DFT results

Calculations on molybdic anhydride in Pmc2$_1$ with HSE06 with independent particles yield an Abbe value based on the HSE06 electronic structure of 16.5, an electronic dielectric constant ε$_∞$ (HSE06, IPA) of 5.13 and an absorption coefficient α at λ = 193 nm from the HSE06 band structure of 135.10 per μm. As measured, MoO3 (Pnma) has an electronic permittivity of 5.31.
With HSE06 with independent particles, we obtain for LuYO$_3$ in P6$_3$/mmc an Abbe value based on the HSE06 electronic structure of 47.1, an electronic dielectric constant ε$_∞$ (HSE06, IPA) of 3.50 and an absorption coefficient α at λ = 193 nm from the HSE06 band structure of 5.72 per μm.
Calculations on AgMgF$_5$ in P$\bar{1}$ with HSE06 with independent particles yield an Abbe value based on the HSE06 electronic structure of 12.7, an electronic dielectric constant ε$_∞$ (HSE06, IPA) of 2.72 and an absorption coefficient α at λ = 193 nm from the HSE06 band structure of 89.75 per μm.
With HSE06 with independent particles, we obtain for rhombohedral LaFeO3 in R-3c an Abbe value based on the HSE06 electronic structure of 22.7, an electronic dielectric constant ε$_∞$ (HSE06, IPA) of 4.74 and an absorption coefficient α at λ = 193 nm from the HSE06 band structure of 46.03 per μm.
With HSE06 with independent particles, we obtain for defect chalcopyrite cobalt thiogallate an Abbe value based on the HSE06 electronic structure of 15.9, an electronic dielectric constant ε$_∞$ (HSE06, IPA) of 5.24 and an absorption coefficient α at λ = 248 nm from the HSE06 band structure of 39.66 per μm.
Calculations on manganese monoselenide in P6$_3$mc with HSE06 with independent particles yield an Abbe value based on the HSE06 electronic structure of 14.4, an electronic dielectric constant ε$_∞$ (HSE06, IPA) of 5.09 and an absorption coefficient α at λ = 248 nm from the HSE06 band structure of 67.04 per μm. In the lab, MnSe (α, Fm-3m) shows an electronic permittivity of 8 (between 0.1 and 1.0 eV, infrared reflectivity dispersion analysis).